the reaction Ru(hfac)2(CO)2(g) + CH3CH(CH3)OH(g) → Ru(s) + 2 Hhfac(g) + CH3C(CH3)O(g) + 2 CO(g), Hhfac: hexafluoroacetylacetone (enol), hfac: hexafluoroacetylacetonate by rev-vdW-DF2 (remark: this method missed its lab check, putting depositions too far uphill) → electronic reaction energy 2.65 eV, reaction free energy with each gas at 1 bar (200 °C) -0.16 eV, reaction free energy with each gas at 1 bar (300 °C) -0.69 eV, reaction free energy with each gas at 1 bar (400 °C) -1.21 eV
m-ZrO₂, F substitutional on O next to a Ca substitutional on Zr, charge 0, spin 1/2, on the O site with 3 Zr at a mean 2.09 Å, about C1 symmetry, nucleus: Zr with 7 O at 2.05 to 2.27 Å, 3.24 Å from the atom with the most spin by HSE06 (remark: this charge is never the stable one) → quadrupole coupling eQVzz/h of ⁹¹Zr -23.9 MHz, field-gradient asymmetry η 0.17, net spin on the atom (in its Voronoi cell) -0.003 electrons, net s spin on the atom (in its PAW sphere) -0.001 electrons, net d spin on the atom (in its PAW sphere) -0.002 electrons